| compound | space group | functional | result |
|---|---|---|---|
| ZrNiGa$_{5}$ | P4/mmm | DFT-r2SCAN | quadrupole coupling size (Ni) 0.556 MHz; highest NQR line (Ni) 0.278 MHz |
| V$_{2}$CrCoIr$_{2}$Al$_{2}$ | P-4m2 | DFT-r2SCAN | mean interband ε2 from 800 to 2500 nm 24 |
| 1T-PdS2 | P-3m1 | r2SCAN+rVV10 | colour CIELAB (L*) 81; colour CIELAB (a*) 0.00; colour CIELAB (b*) -4; colour CIELAB (C*) 4 |
| La6GeS4 | Cmcm | r2SCAN+rVV10 | states at the Fermi level 0.66 per eV per atom |
| C6H6Cl2KNO3S | P21/c | r2SCAN+rVV10 | elastic constant (C11) 41.3 GPa; elastic constant (C12) 10.9 GPa; elastic constant (C13) 11.3 GPa; elastic constant (C22) 21.2 GPa; elastic constant (C23) 8.9 GPa; elastic constant (C33) 29.5 GPa |
| FeIr$_{3}$ | Pmmm | DFT-r2SCAN | elastic constant (C11) 532 GPa; elastic constant (C12) 231 GPa; elastic constant (C13) 136 GPa; elastic constant (C22) 459 GPa; elastic constant (C23) 230 GPa; elastic constant (C33) 570 GPa |
| HfZrBiP | P-3m1 | DFT-r2SCAN | mean interband ε2 from 800 to 2500 nm 35 |
| Na$_{3}$TmY$_{2}$S$_{6}$ | C2/m | r2SCAN shifted to the HSE06 gap | refractive index at long wavelengths 2.20; electronic permittivity 4.83; refractive index at 589 nm 2.30; birefringence at long wavelengths 0.106; birefringence at 589 nm 0.130; Abbe number 16 |
| LaRh2In | P63/mmc | DFT-r2SCAN | plasma frequency 3.44 eV; rms Fermi velocity 4.14 ×10⁵ m/s; resistivity times mean free path 18.3 ×10⁻¹⁶ Ω m²; lowest plasma frequency 3.14 eV; highest plasma frequency 3.58 eV; resistivity times mean free path along best axis 17.8 ×10⁻¹⁶ Ω m² |
| KLiS | P6$_{3}$/mmc | DFT-r2SCAN | distance to the next valence band 0.00 eV |
| Cd3Al2Si3O12 | Ia-3d | DFT-r2SCAN | nearest neighbours (Si–O) 1.65 Å; nearest neighbours (Al–O) 1.91 Å; nearest neighbours (Cd–O) 2.32 Å |
| Ba$_{2}$PtAu$_{3}$Ge$_{4}$ | P-4m2 | DFT-r2SCAN | mean Bader basin volume (Ba) 24.8 Å³; mean Bader basin volume (Pt) 24.3 Å³; mean Bader basin volume (Au) 25.0 Å³; mean Bader basin volume (Ge) 18.7 Å³ |
| AgNiAlF$_{6}$ | P-31c | r2SCAN+U | effective density of valence states at 300 K 1.9e+21 per cm³; distance to the next valence band of its spin 0.00 eV; distance to the valence top of the other spin 0.03 eV |
| C$_{13}$H$_{16}$O$_{2}$ | P2$_{1}$ | r2SCAN+rVV10 | volume 8.2 Å³ per atom |
| Sr2Ni2Ge2N | C2/m | DFT-r2SCAN | volume 19.2 Å³ per atom |
| TlLu(CO$_{3}$)$_{2}$ | C2/c | DFT-r2SCAN | formation energy -2.06 eV per atom |
| Co$_{2}$Ni$_{8}$Rh | C2/m | DFT-r2SCAN | volume 10.9 Å³ per atom |
| HfNiRh$_{2}$ | P4/mmm | DFT-r2SCAN | interband ε2 (0.5 eV) 25; interband ε2 (0.75 eV) 37; interband ε2 (1 eV) 39; interband ε2 (1.25 eV) 32; interband ε2 (1.5 eV) 21; interband ε2 (2 eV) 15 |
| La$_{2}$Rh$_{3}$Ga | R-3m | DFT-r2SCAN | bulk modulus 121 GPa |
| CsNaNbBr$_{6}$ | P-31c | r2SCAN+rVV10 shifted to the HSE06 gap | refractive index at 589 nm (across c) 1.81; refractive index at 589 nm (along c) 1.85 |
| Ti$_{2}$IrPdGa$_{2}$ | P-6m2 | DFT-r2SCAN | formation energy -0.74 eV per atom |
| La10Sn3Te3 | P-62m | DFT-r2SCAN | electrons per atom (filled shells, La 5d) 2.2; band centre from the Fermi level (filled shells, La 5d) -1.58 eV; electrons per atom (filled shells, La 4f) 0.1; band centre from the Fermi level (filled shells, La 4f) -1.40 eV; electrons per atom (filled shells, Sn 5s) 1.3; band centre from the Fermi level (filled shells, Sn 5s) -7.03 eV |
| RbPb$_{2}$PuBr$_{8}$ | P2/m | r2SCAN+U | field gradient Vzz (Rb) 1.43 ×10²¹ V/m²; field gradient's asymmetry (Rb) 0.72; quadrupole coupling size (Rb) 4.60 MHz; highest NQR line (Rb) 2.49 MHz; field gradient Vzz (Pb) -8.76 ×10²¹ V/m²; field gradient's asymmetry (Pb) 0.62 |
| Cs$_{2}$KIrO$_{6}$ | Fm-3m | DFT-r2SCAN | energy above hull 49 meV/atom; cohesive energy 3.78 eV/atom; density 5.43 g/cm³; formation energy with spin-orbit coupling -1.149 eV/atom |